Simulation summary

Formula & Symmetry & Case & Functional & Remark & Result \\
\hline
Hf$_{2}$WTi$_{2}$C$_{5}$ & R3m, rhombohedral & uniaxial strain ε = +2.25% along [1$\bar{1}$00] & GGA-PBEsol & - & cell parameter a 3.182 Å; cell parameter along the c axis 38.16 Å; crystallographic density D$_{x}$ 10.51 g/cm³; avg. NN distance r$_{NN}$ 2.197 Å; shortest W–X distance (X in the first shell) 2.177 Å; longest W–neighbour distance in the first coordination sphere 2.214 Å \\
YScIn$_{4}$N$_{6}$ & Cm, monoclinic & - & rev-vdW-DF2 & doubtful: it includes the strain energy of another functional's geometry & formation enthalpy -0.55 eV per atom \\
shandite-type Rh$_{3}$Pb$_{2}$S$_{2}$ & - & - & SevenNet-0 (machine-learned potential) & - & formation enthalpy -0.38 eV per atom \\
NaAg4Br5 & C2/m & +1.6% biaxial strain in the (001) plane & GGA-PBE & - & cell parameter a 13.95 Å; b 4.244 Å; cell parameter along the c axis 10.04 Å; crystallographic density D$_{x}$ 5.520 g/cm³; avg. NN distance r$_{NN}$ 2.883 Å; shortest Ag–X distance (X in the first shell) 2.857 Å \\